DFT results

We ran r2SCAN on r2SCAN+rVV10 geometries on the 7-cation-layer free-standing (0001) slab of hexagonal wurtzite GaN (P63mc) (2×2 supercell, 3 OH⁻ added on the face P points toward and 3 H⁺ on the opposite face, 1 substitutional Y_Ga per 35 Å² in the middle layers) (remark: not checked against measurements; sensitive to the arrangement of H; its sign can depend on which middle layer the dopants took) and found that its doping-induced shift of the vacuum level at the positive polar face relative to that at the negative polar face is -0.11 eV.
We ran r2SCAN on r2SCAN+rVV10 geometries on a free-standing (001) film of 6 cation layers cut from polar orthorhombic (Pca21) ZrO2 (polar axis c, 1×2 cell, with 2 × (OH⁻ added on the positive face and H⁺ added on the negative face), doped with 1 Al for Zr and 1 F for O per 53 Å² cell, dopants in the outermost cation layer at the polarization's negative face) (remark: not checked against measurements; sensitive to the arrangement of H) and found that its doping-induced shift of the vacuum level at the positive polar face relative to that at the negative polar face is -1.03 eV.
We ran r2SCAN on r2SCAN+rVV10 geometries on a free-standing Hf0.5Zr0.5O2 slab (parent phase: polar orthorhombic Pca21, orientation: (001), cation layers: 6) (polar axis c, Hf and Zr in alternate planes, 1×2 cell, with 2 × (OH⁻ added on the positive face and H⁺ added on the negative face), doped with 1 Ta for Hf and 1 N for O per 53 Å² cell, dopants in the outermost cation layer at the polarization's negative face) (remark: not checked against measurements; sensitive to the arrangement of H) and found that its doping-induced shift of the vacuum level at the positive polar face relative to that at the negative polar face is -1.04 eV.
When a slab model of the monoclinic ZrO2 (-111) surface (P21/c, free-standing, 6 cation layers) (with 2 H2O taken up on each face, doped with 1 Si for Zr per 44 Å² cell, dopants in the second cation layer) is calculated with PBEsol on r2SCAN+rVV10 geometries (remark: not checked against measurements; sensitive to the arrangement of H), the E_vac offset change vs. undoped film (dopant-side face − far face) is -0.55 eV.
We ran PBEsol on r2SCAN+rVV10 geometries on a t-Hf0.5Zr0.5O2 (101) slab in vacuum (P42/nmc, 6 cation layers) (indexed on a 3.6 × 3.6 × 5.2 Å cell, Hf and Zr in alternate planes, with 2 H2O taken up on each face, doped with 2 La for Hf and 1 O vacancy per 45 Å² cell, dopants in the outermost cation layer at the face with the higher vacuum level before doping) (remark: not checked against measurements; includes a lasting rearrangement of the host; sensitive to the arrangement of H) and found that its change with doping in E_vac(high) − E_vac(low), with high and low denoting the faces as ranked before doping is -0.87 eV.
When a free-standing ZrO2 slab (parent phase: polar orthorhombic Pca21, orientation: (111), cation layers: 6) (polarization along c, 1 OH⁻ added on the face P points toward and 1 H⁺ on the face it points away from, 1 Sr replacing Zr with 1 O vacancy per 46 Å² cell, dopants in the middle of the film) is calculated with LDA on r2SCAN+rVV10 geometries (remark: not checked against measurements; the doped film is only metastable; sensitive to the arrangement of H; its sign can depend on which middle layer the dopants took), the doping-induced shift of the vacuum level at the positive polar face relative to that at the negative polar face is 0.11 eV.